Simulation summary

| formula | space group | case | experiment | method | remark | surface formation energy [J m-2] |
|---|---|---|---|---|---|---|
| rock-salt HfC | Fm-3m | (110) surface, 6.6 Å film | HfC (phase not stated): mean surface energy = 1.825 J/m² (1773 K, multiphase equilibrium) | SevenNet-l3i5 (machine-learned potential) | - | 3.05 |
| HfPdBi(110) surface | #107 | 7.2 Å film | - | PET-OMat-S (machine-learned potential) | - | 0.90 |
| In2GaAs2Sb(11-20) surface | #156 | 8.8 Å film | - | PBE | - | 0.33 |
| CdHgZn3S5(11-20) surface | #160 | 3.9 Å film | - | PET-OMat-S (machine-learned potential) | - | 0.21 |
| RuCoSi2(100) surface | #4 | 4.6 Å film | - | LDA | doubtful: it includes the strain energy of another functional's geometry | 3.03 |
| TaNbN(11-20) surface | #156 | 4.6 Å film | - | SevenNet-0 (machine-learned potential) | - | 2.02 |
| CoNiSi4(101) surface | #123 | 6.2 Å film | - | PBE | doubtful: it includes the strain energy of another functional's geometry | 1.35 |
| MgZnSe2 | R3m | (11-20) surface, 12.4 Å film | - | PBE | - | 0.36 |